Simulation summary

crystal, space group, system, method, remark, result
beta-Si3N4, P63/m, "interstitial Ir, net spin 1 μB at charge -2 and 0 μB at charge -3, in a metastable form at charge -3", DD-r2SCAN, one charge is never the lowest (negative U); such values missed their lab check, "Franck–Condon energy E_FC in final charge state -2, from the ground-state geometry of initial charge state -3 0.69 eV; Huang-Rhys parameter for charge state -2, from the relaxed geometry of charge state -3 9.4; effective phonon frequency ħΩ for charge state -2 in the -2/-3 configuration coordinate diagram 62 meV; Franck–Condon energy E_FC in final charge state -3, from the ground-state geometry of initial charge state -2 0.77 eV; Huang-Rhys parameter for charge state -3, from the relaxed geometry of charge state -2 9.7; effective phonon frequency ħΩ for charge state -3 in the -2/-3 configuration coordinate diagram 69 meV"
monoclinic HfO2, "P21/c, #14", "tin-vacancy pair (Sn_Hf–V_O), on the O site with 3 Hf neighbours at a mean 2.08 Å, net spin 1 μB at charge +1 and 0 μB at charge 0", DD-r2SCAN, one charge is never the lowest (negative U); such values missed their lab check, "Franck–Condon energy E_FC in final charge state +1, from the ground-state geometry of initial charge state 0 1.42 eV; Huang-Rhys parameter for charge state +1, from the relaxed geometry of charge state 0 54; effective phonon frequency ħΩ for charge state +1 in the +1/0 configuration coordinate diagram 22 meV; Franck–Condon energy E_FC in final charge state 0, from the ground-state geometry of initial charge state +1 1.40 eV; Huang-Rhys parameter for charge state 0, from the relaxed geometry of charge state +1 55; effective phonon frequency ħΩ for charge state 0 in the +1/0 configuration coordinate diagram 22 meV"
InGaZnO4, "P2/m, #10", "sulfur atom occupying an oxygen lattice site (S_O), with its cations ordered, on the O site with 3 In + 1 Zn neighbours at a mean 2.12 Å, net spin 0 μB at charge +4 and 1 μB at charge +3", HISS, it has rearranged away from the named sites; one charge is never the lowest (negative U); an unsure charge correction; such values missed their lab check, "Franck–Condon energy E_FC in final charge state +4, from the ground-state geometry of initial charge state +3 3.25 eV; Huang-Rhys parameter for charge state +4, from the relaxed geometry of charge state +3 69; effective phonon frequency ħΩ for charge state +4 in the +4/+3 configuration coordinate diagram 46 meV; effective phonon frequency ħΩ for charge state +3 in the +4/+3 configuration coordinate diagram 22 meV"
4H-SiC, -, "titanium-vacancy pair (Ti_Si–V_C), on the hexagonal site of C and the quasi-cubic site of Si, net spin 1 μB at charge -1 and 0 μB at charge -2", DD-r2SCAN, such values missed their lab check, "Franck–Condon energy E_FC in final charge state -1, from the ground-state geometry of initial charge state -2 0.44 eV; Huang-Rhys parameter for charge state -1, from the relaxed geometry of charge state -2 7.9; effective phonon frequency ħΩ for charge state -1 in the -1/-2 configuration coordinate diagram 49 meV; Franck–Condon energy E_FC in final charge state -2, from the ground-state geometry of initial charge state -1 0.44 eV; Huang-Rhys parameter for charge state -2, from the relaxed geometry of charge state -1 7.7; effective phonon frequency ħΩ for charge state -2 in the -1/-2 configuration coordinate diagram 50 meV"
zincblende GaAs, -, "vacancy on the gallium sublattice (V_Ga), net spin 2 μB at charge -1 and 1 μB at charge -2", hybrid DFT (HSE06), from an extrapolated curve; such values missed their lab check, "Franck–Condon energy E_FC in final charge state -1, from the ground-state geometry of initial charge state -2 0.13 eV; Huang-Rhys parameter for charge state -1, from the relaxed geometry of charge state -2 12"
low quartz (SiO2), -, "aluminum atom occupying a silicon lattice site (Al_Si), net spin 1 μB at charge 0 and 0 μB at charge -1", DD-r2SCAN, such values missed their lab check, "Franck–Condon energy E_FC in final charge state 0, from the ground-state geometry of initial charge state -1 1.48 eV; Huang-Rhys parameter for charge state 0, from the relaxed geometry of charge state -1 29; effective phonon frequency ħΩ for charge state 0 in the 0/-1 configuration coordinate diagram 44 meV; Franck–Condon energy E_FC in final charge state -1, from the ground-state geometry of initial charge state 0 1.82 eV; Huang-Rhys parameter for charge state -1, from the relaxed geometry of charge state 0 30; effective phonon frequency ħΩ for charge state -1 in the 0/-1 configuration coordinate diagram 55 meV"
CuAu-type InGaAs2, -, "iridium atom occupying a gallium lattice site (Ir_Ga), net spin 1 μB at charge +1 and 2 μB at charge 0", DFT (r2SCAN), the spin is unsure; one charge would lose its carrier to a band; such values missed their lab check, "Franck–Condon energy E_FC in final charge state +1, from the ground-state geometry of initial charge state 0 0.11 eV; Huang-Rhys parameter for charge state +1, from the relaxed geometry of charge state 0 9.2; effective phonon frequency ħΩ for charge state +1 in the +1/0 configuration coordinate diagram 11 meV; Franck–Condon energy E_FC in final charge state 0, from the ground-state geometry of initial charge state +1 0.12 eV; Huang-Rhys parameter for charge state 0, from the relaxed geometry of charge state +1 9.5; effective phonon frequency ħΩ for charge state 0 in the +1/0 configuration coordinate diagram 11 meV"
monoclinic ZrO2, -, "tellurium atom occupying an oxygen lattice site (Te_O), on the O site with 3 Zr neighbours at a mean 2.09 Å, net spin 0 μB at charge +8 and 1 μB at charge +7", DFT (r2SCAN), it has rearranged away from the named sites; one charge is never the lowest (negative U); an unsure charge correction; such values missed their lab check, "Franck–Condon energy E_FC in final charge state +8, from the ground-state geometry of initial charge state +7 1.84 eV; Franck–Condon energy E_FC in final charge state +7, from the ground-state geometry of initial charge state +8 2.06 eV"
diamond cubic Si, Fd-3m, "interstitial C next to interstitial O, net spin 1 μB at charge +1 and 0 μB at charge 0", hybrid DFT (HSE06), such values missed their lab check, "Franck–Condon energy E_FC in final charge state +1, from the ground-state geometry of initial charge state 0 0.10 eV; Huang-Rhys parameter for charge state +1, from the relaxed geometry of charge state 0 2.7; effective phonon frequency ħΩ for charge state +1 in the +1/0 configuration coordinate diagram 36 meV; Franck–Condon energy E_FC in final charge state 0, from the ground-state geometry of initial charge state +1 0.10 eV; Huang-Rhys parameter for charge state 0, from the relaxed geometry of charge state +1 2.7; effective phonon frequency ħΩ for charge state 0 in the +1/0 configuration coordinate diagram 38 meV"
zincblende InP, -, "vacancy on the phosphorus sublattice (V_P), net spin 1 μB at charge 0 and 0 μB at charge -1", DD-r2SCAN, one charge is never the lowest (negative U); such values missed their lab check, "Franck–Condon energy E_FC in final charge state 0, from the ground-state geometry of initial charge state -1 0.36 eV; Huang-Rhys parameter for charge state 0, from the relaxed geometry of charge state -1 39; effective phonon frequency ħΩ for charge state 0 in the 0/-1 configuration coordinate diagram 9 meV; Franck–Condon energy E_FC in final charge state -1, from the ground-state geometry of initial charge state 0 0.44 eV; Huang-Rhys parameter for charge state -1, from the relaxed geometry of charge state 0 36; effective phonon frequency ħΩ for charge state -1 in the 0/-1 configuration coordinate diagram 12 meV"
wurtzite AlN, "P63mc, #186", "beryllium-vacancy pair (Be_Al–V_Al), net spin 1 μB at charge -1 and 0 μB at charge -2", hybrid DFT (HSE06), the spin is unsure; may be a broken-symmetry spin state; the pair isn't bound at some charges; such values missed their lab check, "Franck–Condon energy E_FC in final charge state -1, from the ground-state geometry of initial charge state -2 0.62 eV; Huang-Rhys parameter for charge state -1, from the relaxed geometry of charge state -2 8.6; effective phonon frequency ħΩ for charge state -1 in the -1/-2 configuration coordinate diagram 62 meV; Franck–Condon energy E_FC in final charge state -2, from the ground-state geometry of initial charge state -1 0.64 eV; Huang-Rhys parameter for charge state -2, from the relaxed geometry of charge state -1 8.5; effective phonon frequency ħΩ for charge state -2 in the -1/-2 configuration coordinate diagram 66 meV"
monoclinic Ga2O3, -, "nitrogen atom occupying an oxygen lattice site (N_O), on the O site with 3 Ga neighbours at a mean 1.91 Å, net spin 0 μB at charge +3 and 1 μB at charge +2, in a metastable form at charge +3", DFT (r2SCAN), one charge is never the lowest (negative U); a lower electronic state was found; one charge would lose its carrier to a band; from an extrapolated curve; such values missed their lab check, "Franck–Condon energy E_FC in final charge state +3, from the ground-state geometry of initial charge state +2 0.99 eV; Huang-Rhys parameter for charge state +3, from the relaxed geometry of charge state +2 26"
diamond-cubic Ge, -, "substitutional chromium (Cr_Ge), net spin 3 μB at charge -1 and 4 μB at charge -2", DFT (r2SCAN), one charge would lose its carrier to a band; this level is far from its measurements; such values missed their lab check, "Franck–Condon energy E_FC in final charge state -1, from the ground-state geometry of initial charge state -2 0.03 eV; Huang-Rhys parameter for charge state -1, from the relaxed geometry of charge state -2 3.0; effective phonon frequency ħΩ for charge state -1 in the -1/-2 configuration coordinate diagram 10 meV; Franck–Condon energy E_FC in final charge state -2, from the ground-state geometry of initial charge state -1 0.01 eV; Huang-Rhys parameter for charge state -2, from the relaxed geometry of charge state -1 0.68; effective phonon frequency ħΩ for charge state -2 in the -1/-2 configuration coordinate diagram 8 meV"
HfSiO4, I41/amd, "vacancy of Si, net spin 4 μB at charge +2 and 3 μB at charge +1, in a metastable form at charge +1", hybrid DFT (HSE06), the same atoms are lower as another defect; such values missed their lab check, "Franck–Condon energy E_FC in final charge state +2, from the ground-state geometry of initial charge state +1 1.10 eV; Huang-Rhys parameter for charge state +2, from the relaxed geometry of charge state +1 31; effective phonon frequency ħΩ for charge state +2 in the +2/+1 configuration coordinate diagram 29 meV; Franck–Condon energy E_FC in final charge state +1, from the ground-state geometry of initial charge state +2 1.16 eV; Huang-Rhys parameter for charge state +1, from the relaxed geometry of charge state +2 30; effective phonon frequency ħΩ for charge state +1 in the +2/+1 configuration coordinate diagram 32 meV"
wurtzite GaN, "P63mc, #186", "arsenic atom occupying a gallium lattice site (As_Ga), net spin 0 μB at charge +2 and 1 μB at charge +1", HISS, one charge is never the lowest (negative U); such values missed their lab check, "Franck–Condon energy E_FC in final charge state +2, from the ground-state geometry of initial charge state +1 1.93 eV; Huang-Rhys parameter for charge state +2, from the relaxed geometry of charge state +1 28; effective phonon frequency ħΩ for charge state +2 in the +2/+1 configuration coordinate diagram 67 meV; effective phonon frequency ħΩ for charge state +1 in the +2/+1 configuration coordinate diagram 41 meV; free-to-bound emission linewidth at 0 K (hole capture in charge state +1) 0.69 eV"
zinc-blende GaP, F-43m, "O on P's site next to Zn on Ga's site, net spin 1 μB at charge -1 and 0 μB at charge -2", hybrid DFT (HSE06), one charge is never the lowest (negative U); the pair isn't bound at some charges; such values missed their lab check, "Franck–Condon energy E_FC in final charge state -1, from the ground-state geometry of initial charge state -2 1.21 eV; Franck–Condon energy E_FC in final charge state -2, from the ground-state geometry of initial charge state -1 0.44 eV"